{"formula": "ordered Na0.5Li0.5CuSi2O6", "sg": "C2/m, #12", "xc": "r2SCAN+U", "shear modulus G [GPa]": 36, "Young's modulus E [GPa]": 92}
{"formula": "YB3O6", "sg": "P21/c", "xc": "r2SCAN meta-GGA", "shear modulus G [GPa]": 56, "Young's modulus E [GPa]": 148}